Calculated properties

Calculations on the gas-phase dissociative ionization e⁻ + Bi(OMe)3 → Bi(OMe)2⁺ + OCH3 + 2 e⁻ with PBE0-D3(BJ)//ωB97X-D3(BJ) (remark: not checked against measurements) yield a 0 K thermochemical threshold energy of 9.75 eV.

With ωB97M-V//ωB97X-D3(BJ), we obtain for the gas-phase dissociative ionization e⁻ + GaMe2(NHtBu) → GaMe2⁺ + NHtBu + 2 e⁻ (remark: not checked against measurements) a 0 K thermochemical threshold energy of 9.58 eV.

Calculations on the MoCl4 + H⁺ + 2e⁻ channel in the electron ionization of gas-phase MoHCl4 with B2GP-PLYP-D3(BJ)//ωB97X-D3(BJ) (remark: not checked against measurements) yield a 0 K thermochemical threshold energy of 14.87 eV.

With ωB97M-V//ωB97X-D3(BJ), we obtain for the SnBr2 + Br⁺ + 2e⁻ channel in the electron ionization of gas-phase SnBr3 (remark: not checked against measurements) a 0 K thermochemical threshold energy of 13.09 eV.

Calculations on the gas-phase dissociative electron attachment e⁻ + WCl5(OEt) → WCl4(OEt) + Cl⁻ with ωB97M-V//ωB97X-D3(BJ) (remark: not checked against measurements; far from the other functionals) yield a 0 K thermochemical threshold energy of -1.52 eV.

Calculations on the gas-phase dissociative ionization e⁻ + InCl(NEtMe) → InCl + NEtMe⁺ (rearranged) + 2 e⁻ with B2GP-PLYP-D3(BJ)//ωB97X-D3(BJ) (remark: not checked against measurements) yield a 0 K thermochemical threshold energy of 5.71 eV.

Calculations on the gas-phase dissociative electron attachment e⁻ + ZrCp(NMe2) → Zr(NMe2)⁻ + Cp with ωB97M-V//ωB97X-D3(BJ) (remark: not checked against measurements) yield a 0 K thermochemical threshold energy of 3.95 eV.

With PBE0-D3(BJ)//ωB97X-D3(BJ), we obtain for H-atom loss on electron ionization of gaseous NH2OH (products: HONH⁺ + H + 2 e⁻) (parent molecule: hydroxylamine) a 0 K thermochemical threshold energy of 13.08 eV.

Calculations on the gas-phase dissociative ionization e⁻ + HfCl3(OiPr) → HfCl2(OiPr) + Cl⁺ + 2 e⁻ with ωB97M-V//ωB97X-D3(BJ) (remark: not checked against measurements) yield a 0 K thermochemical threshold energy of 18.30 eV.

With CCSD(T)//ωB97X-D3(BJ), we obtain for dissociative electron attachment to gas-phase CuFCl yielding Cl⁻ and CuF (remark: not checked against measurements) a 0 K thermochemical threshold energy of -0.69 eV.

Calculations on the gas-phase dissociative ionization e⁻ + Si(CH2tBu)F3 → SiF3⁺ + CH2tBu + 2 e⁻ with ωB97M-V//ωB97X-D3(BJ) (remark: not checked against measurements) yield a 0 K thermochemical threshold energy of 13.32 eV.

With CCSD(T)//ωB97X-D3(BJ), we obtain for dissociative electron attachment to gas-phase TeO2Cl yielding Cl⁻ and TeO2 (remark: not checked against measurements) a 0 K thermochemical threshold energy of -2.57 eV.

Calculations on O-atom loss on electron ionization of gaseous AsO(OH)2 (products: As(OH)2⁺ + O + 2 e⁻) with B2GP-PLYP-D3(BJ)//ωB97X-D3(BJ) (remark: not checked against measurements) yield a 0 K thermochemical threshold energy of 10.94 eV.

Calculations on the dissociative attachment process e + PBr3 → Br + PBr2⁻ in the gas phase with PBE0-D3(BJ)//ωB97X-D3(BJ) (remark: not checked against measurements) yield a 0 K thermochemical threshold energy of 0.88 eV.

With PBE0-D3(BJ)//ωB97X-D3(BJ), we obtain for the Zn(SH) + H⁺ + 2e⁻ channel in the electron ionization of gas-phase ZnH(SH) (remark: not checked against measurements) a 0 K thermochemical threshold energy of 16.82 eV.

Calculations on the gas-phase dissociative ionization e⁻ + AlMe(NCO) → AlMe + NCO⁺ + 2 e⁻ with r2SCAN-D4//ωB97X-D3(BJ) (remark: not checked against measurements) yield a 0 K thermochemical threshold energy of 15.73 eV.

Calculations on dissociative electron attachment to gas-phase PtBr2(CO) yielding Br⁻ and PtBr(CO) with B2GP-PLYP-D3(BJ)//ωB97X-D3(BJ) (remark: not checked against measurements) yield a 0 K thermochemical threshold energy of -0.99 eV.

Calculations on gas-phase OH⁺ formation via e⁻ + GeH(OH) → GeH + OH⁺ + 2e⁻ with r2SCAN-D4//ωB97X-D3(BJ) (remark: not checked against measurements) yield a 0 K thermochemical threshold energy of 17.21 eV.

With r2SCAN-D4//ωB97X-D3(BJ), we obtain for the gas-phase dissociative electron attachment e⁻ + SnH2(NH2) → SnH2 + NH2⁻ (remark: not checked against measurements) a 0 K thermochemical threshold energy of 1.61 eV.

Calculations on the dissociative (e,2e) reaction of gas-phase RhH(OAc)2 leading to neutral RhH(OAc) and structurally rearranged OAc⁺ with B2GP-PLYP-D3(BJ)//ωB97X-D3(BJ) (remark: not checked against measurements) yield a 0 K thermochemical threshold energy of 11.77 eV.

Calculations on the PBr2 + Cl⁺ + 2e⁻ channel in the electron ionization of gas-phase PClBr2 with B2GP-PLYP-D3(BJ)//ωB97X-D3(BJ) (remark: not checked against measurements) yield a 0 K thermochemical threshold energy of 16.01 eV.

With r2SCAN-D4//ωB97X-D3(BJ), we obtain for NCO⁻ formation from gaseous NbF4(NCO) by electron-induced ion-pair dissociation, leaving NbF4⁺ (remark: not checked against measurements) a 0 K thermochemical threshold energy of 8.62 eV.

With CCSD(T)//ωB97X-D3(BJ), we obtain for the gas-phase dissociative electron attachment e⁻ + AlMe2(O2CH) → AlMe(O2CH) + CH3⁻ (remark: not checked against measurements) a 0 K thermochemical threshold energy of 3.65 eV.

With r2SCAN-D4//ωB97X-D3(BJ), we obtain for the gas-phase dissociative ionization e⁻ + ZnCl2(CO) → ZnCl2 + CO⁺ + 2 e⁻ (remark: not checked against measurements) a 0 K thermochemical threshold energy of 14.02 eV.

With CCSD(T)//ωB97X-D3(BJ), we obtain for the electron-induced dipolar dissociation of gaseous WF5Cl into Cl⁻ and WF5⁺ (remark: not checked against measurements; some of this molecule's thresholds have a large triples correction) a 0 K thermochemical threshold energy of 8.79 eV.

With r2SCAN-D4//ωB97X-D3(BJ), we obtain for the gas-phase ion-pair formation e⁻ + PCl2(OEt) → PCl(OEt)⁺ + Cl⁻ + e⁻ (remark: not checked against measurements) a 0 K thermochemical threshold energy of 7.39 eV.

Calculations on the gas-phase dissociative electron attachment e⁻ + CH3C≡CH → CH3CC⁻ + H (parent molecule: propyne) with B2GP-PLYP-D3(BJ)//ωB97X-D3(BJ) (remark: not checked against measurements) yield a 0 K thermochemical threshold energy of 2.96 eV.

With CCSD(T)//ωB97X-D3(BJ), we obtain for the gas-phase dissociative ionization e⁻ + Me-amd → CH3NC(CH3)NCH2 + H⁺ + 2 e⁻ (parent molecule: the neutral radical of the N,N'-dimethylacetamidinato ligand) (remark: not checked against measurements) a 0 K thermochemical threshold energy of 15.27 eV.

Calculations on the gas-phase dissociative ionization e⁻ + Sb(vinyl)Cl2 → Sb(vinyl)Cl + Cl⁺ + 2 e⁻ with ωB97M-V//ωB97X-D3(BJ) (remark: not checked against measurements) yield a 0 K thermochemical threshold energy of 16.33 eV.

With ωB97M-V//ωB97X-D3(BJ), we obtain for the gas-phase ion-pair formation e⁻ + InMe3(py) → InMe2(py)⁺ + CH3⁻ + e⁻ (py: pyridine) (remark: not checked against measurements) a 0 K thermochemical threshold energy of 7.51 eV.

With CCSD(T)//ωB97X-D3(BJ), we obtain for dissociative electron attachment to gas-phase CH2FCHF2 yielding F⁻ and CHF2CH2 (parent molecule: 1,1,2-trifluoroethane) (remark: not checked against measurements) a 0 K thermochemical threshold energy of 1.38 eV.

With PBE0-D3(BJ)//ωB97X-D3(BJ), we obtain for the gas-phase ion-pair formation e⁻ + GeMe(OMe) → GeMe⁺ + OCH3⁻ + e⁻ (remark: not checked against measurements) a 0 K thermochemical threshold energy of 9.32 eV.